First-principles data

A platinum antisite on the silicon site in tetragonal diplatinum silicide (Pt2Si) in #139 was studied in PBEsol + dilute-defect thermodynamics (remark: not checked against measurements), where its effective (Arrhenius) formation energy at 300 °C (stoichiometric crystal) equals 2.82 eV, its effective (Arrhenius) formation energy at 300 °C (0.2 at.% excess Pt) equals 0.88 eV and its effective (Arrhenius) formation energy at 300 °C (0.2 at.% excess Si) equals 5.57 eV.

Within RPBE, cubic aluminum (Al) in #225 (relaxed [100] tensile loading at a fixed hydrostatic pressure of 8 GPa, with the pressurized crystal as the stress and strain reference) (remark: past the first instability in r2SCAN) is found to have a true tensile stress (at 32.5% tensile strain) of 19.1 GPa, a true tensile stress (at 35% tensile strain) of 19.4 GPa, a true tensile stress (at 37.5% tensile strain) of 19.6 GPa, a true tensile stress (at 40% tensile strain) of 19.7 GPa, a true tensile stress (at 42.5% tensile strain) of 19.6 GPa and a true tensile stress (at 45% tensile strain) of 19.5 GPa.

Within RPBE//rev-vdW-DF2, N2O* on Co(0001) (remark: the same calculation in rev-vdW-DF2 missed its lab check; some starts fell apart, so it may be short-lived) is found to have an adsorption energy (negative if bound) of 0.28 eV and a formation energy (against NH3(g), H2O(g) and H2(g)) of 4.64 eV.

Within HSE06-D3(BJ)//r2SCAN+rVV10, the etch step (*O)SiF3 + HCl(g) + H2O(g) → *OH + H2O(g) + SiClF3(g) (HCl breaking the last Si-O back bond, with H2O as the proton's relay; once the site has reacted with 1 HF) on (0001) face of alpha-quartz SiO2 bearing 9.7 geminal silanols per square nanometer (1.44 nm² supercell) (remark: not checked against measurements) is found to have a reaction energy (from the separated reactants to the separated products) of 0.68 eV, a reaction energy (from the separated reactants to the separated products, at the best site found) of 0.24 eV and a reaction energy (from the separated reactants to the adsorbed products, before desorption) of -0.65 eV.